Calculated properties

crystal & symmetry & system & method & result \\
\hline
tetragonal Li$_{2}$BaI$_{4}$ & I$\bar{4}$2d, No. 122 & - & r²SCAN+rVV10 & volume 37.5 Å^3/atom \\
Ba2PmPaAs4 & P2/m & - & r²SCAN+rVV10 & shortest Pa–As distance 2.85 Å; shortest Pm–As distance 3.00 Å; shortest Ba–As distance 3.26 Å \\
monoclinic CePr$_{3}$Pm$_{2}$N$_{6}$ & C2/m, No. 12 & - & DFT-r2SCAN & mean Ce Bader volume 17.3 Å³; mean Pr Bader volume 18.5 Å³; mean Pm Bader volume 17.2 Å³; mean N Bader volume 16.0 Å³ \\
tetragonal BaIr$_{2}$GaAs & I4mm, No. 107 & - & DFT-r2SCAN & Re(ε) at 633 nm 3.4; ε$_{2}$ at 633 nm 14 \\
monoclinic BaUBr$_{6}$ & Cc, No. 9 & - & DFT-HSE06 & calculated direct gap E$_{g}$^dir 3.04 eV \\
trigonal NaAgReCl$_{6}$ & P$\bar{3}$1c, No. 163 & - & r²SCAN+rVV10 & n-type DOS effective mass 7.4 m₀; effective conduction band density of states (300 K) 5.1e+20 per cm³; gap to the next-higher conduction band in the same spin channel 0.00 eV; hole effective mass 3.4 m₀; hole density-of-states effective mass 4.5 m₀; effective density of states at the valence band edge at 300 K 2.4e+20 per cm³ \\
Ca2Pd6BAs & Pmmn & - & DFT-r2SCAN & arsenic 4p occupation number per atom 3.9; occupied As 4p band center relative to the Fermi level -3.90 eV \\
NP-LaPtSn & - & - & DFT-r2SCAN & heat of formation -1.15 eV atom⁻¹ \\
tetragonal EuRh$_{2}$As$_{2}$ & I4/mmm, No. 139 & - & DFT-r2SCAN & log-log slope of magnetic moment versus volume 0.01; bulk modulus (K) 79.8 GPa \\
orthorhombic BiHfS$_{3}$ & Pnma, No. 62 & - & r²SCAN+rVV10 & calculated band-gap energy 0.00 eV \\
orthorhombic HfTa$_{5}$Nb$_{6}$ & Immm, No. 71 & - & DFT-r2SCAN & bulk resistivity times mean free path along the axis where the product is largest 7.46 ×10⁻¹⁶ Ω m² \\
orthorhombic Rb$_{2}$LiNbS$_{4}$ & Fddd, No. 70 & - & r²SCAN+rVV10 & EFG V$_{zz}$ (S) -0.75 ×10²¹ V/m²; sulfur electric field gradient (EFG) asymmetry parameter 0.83; abs(C$_{Q}$) for S 1.27 MHz; frequency of the uppermost S NQR line 0.702 MHz \\
tetragonal Cu$_{2}$SeS & I$\bar{4}$2d, No. 122 & - & DFT-r2SCAN & reflectance at 450 nm 24 %; reflectance at 550 nm 80 %; reflectance at 633 nm 86 %; reflectance at 650 nm 87 % \\
orthorhombic CsNaReH$_{9}$ & Pnma, No. 62 & - & DFT-r2SCAN & VB1–VB2 splitting 0.00 eV \\
orthorhombic MgHfPt$_{2}$ & Cmcm, No. 63 & - & DFT-r2SCAN & volume 17.3 Å^3/atom \\
Tutton salt K$_{2}$Zn(SeO$_{4}$)$_{2}$·6H$_{2}$O & - & - & DFT-r2SCAN & stiffness matrix element C$_{44}$ 9.7 GPa; stiffness matrix element C$_{55}$ 16.4 GPa; stiffness matrix element C$_{66}$ 8.7 GPa; stiffness matrix element C$_{15}$ -4.4 GPa; stiffness matrix element C$_{25}$ 0.3 GPa; stiffness matrix element C$_{35}$ 0.0 GPa \\
monoclinic La$_{2}$AuGe$_{3}$ & C2/m, No. 12 & - & DFT-r2SCAN & stiffness matrix element C$_{44}$ 57.4 GPa; stiffness matrix element C$_{55}$ 53.2 GPa; stiffness matrix element C$_{66}$ 53.4 GPa; stiffness matrix element C$_{15}$ -0.4 GPa; stiffness matrix element C$_{25}$ 16.2 GPa; stiffness matrix element C$_{35}$ -17.7 GPa \\
Cs3LiHg2F9 & P-3m1 & - & DFT-r2SCAN & Fermi-level DOS including spin-orbit effects 0.18 per eV per atom \\
orthorhombic NdNiSn & Pnma, No. 62 & recoil-free γ-ray resonance absorption by tin-119 & DFT-r2SCAN & isomer shift at Sn nuclei (CaSnO$_{3}$ or SnO$_{2}$ standard) 1.72 mm/s; Sn quadrupole splitting -0.53 mm/s; EFG V$_{zz}$ (Sn) 6.33 ×10²¹ V/m²; tin electric field gradient (EFG) asymmetry parameter 0.32 \\
cubic Cu$_{2}$CoO$_{4}$ & Fd$\bar{3}$m, No. 227 & - & r²SCAN+U & ε$_{2}$ at 3 eV excluding the intraband (Drude) term 8.1; ε$_{2}$ at 5 eV excluding the intraband (Drude) term 2.2 \\
(ClF2)(BF4) & P21/c & - & r²SCAN + SOC & valence-band spin splitting Δ$_{v}$ 0.00 meV; valence-band spin-splitting coefficient α 0.00 eV Å; conduction-band spin splitting Δ$_{c}$ 0.00 meV; spin-splitting coefficient α for conduction electrons 0.00 eV Å \\
trigonal Sb$_{3}$SeI$_{4}$Cl$_{3}$ & P3m1, No. 156 & - & r²SCAN+rVV10 & calculated direct gap E$_{g}$^dir 2.20 eV; calculated energy gap including spin-orbit interaction 1.58 eV \\
rhombohedral Fe$_{6}$Pd$_{12}$Cu & R$\bar{3}$, No. 148 & - & DFT-r2SCAN & ħω_p 5.00 eV; root mean square (RMS) electron velocity on the Fermi surface 4.83 ×10⁵ m/s; ρ·λ 13.9 ×10⁻¹⁶ Ω m²; minimum plasma frequency 4.93 eV; ω$_{p}$,max 5.15 eV; ρλ along the most favorable axis 13.6 ×10⁻¹⁶ Ω m² \\
NpPd2Si2 & I4/mmm & - & DFT-r2SCAN & bulk resistivity times mean free path along the axis where the product is largest 16.7 ×10⁻¹⁶ Ω m² \\
orthorhombic ScCuIn$_{2}$ & Cmcm, No. 63 & - & DFT-r2SCAN & reflectance dip wavelength 480 nm; R at the reflectance dip 49 % \\
tetragonal PdPt$_{5}$ & P4/mmm, No. 123 & - & DFT-r2SCAN & palladium 4d occupation number per atom 9.2; occupied Pd 4d band center relative to the Fermi level -2.78 eV; platinum 5d occupation number per atom 8.9; occupied Pt 5d band center relative to the Fermi level -3.37 eV \\
monoclinic La$_{3}$Ru$_{2}$In$_{3}$ & C2/m, No. 12 & - & DFT-r2SCAN & calculated band-gap energy 0.00 eV \\
trigonal Sr$_{2}$Ni$_{3}$ & P$\bar{3}$m1, No. 164 & - & r²SCAN+rVV10 & log-log slope of magnetic moment versus volume 1.43; bulk modulus (K) 37.8 GPa \\
rhombohedral Y$_{7}$NBr$_{12}$ & R$\bar{3}$, No. 148 & - & r²SCAN+rVV10 & mean Y Bader volume 16.2 Å³; mean N Bader volume 18.7 Å³; mean Br Bader volume 34.7 Å³ \\
rhombohedral LiSr$_{3}$Be$_{3}$(BO$_{3}$)$_{3}$F$_{4}$ & R3m, No. 160 & - & DFT-r2SCAN & EFG V$_{zz}$ (Li) 0.153 ×10²¹ V/m²; lithium electric field gradient (EFG) asymmetry parameter 0.00; abs(C$_{Q}$) for Li 0.148 MHz; frequency of the uppermost Li NQR line 0.074 MHz; EFG V$_{zz}$ (Sr) -2.61 ×10²¹ V/m²; strontium electric field gradient (EFG) asymmetry parameter 0.38 \\
orthorhombic CsLiSiAs$_{2}$ & Cmme, No. 67 & - & r²SCAN + SOC & valence-band spin splitting Δ$_{v}$ 0.00 meV; valence-band spin-splitting coefficient α 0.00 eV Å; conduction-band spin splitting Δ$_{c}$ 0.00 meV; spin-splitting coefficient α for conduction electrons 0.00 eV Å \\
KH7C3O3 & C2/m & - & r²SCAN+rVV10 shifted to the HSE06 gap & direct absorption onset at α = 1 μm⁻¹ 6.11 eV; calculated absorption threshold measured from the band-gap energy 0.59 eV; direct absorption onset at α = 10 μm⁻¹ 6.67 eV; linear absorption coefficient (direct transitions, 589 nm) 0.00 per μm; maximum theoretical PV efficiency for a 0.5-micrometer-thick absorber (direct absorption only) 0.0 % \\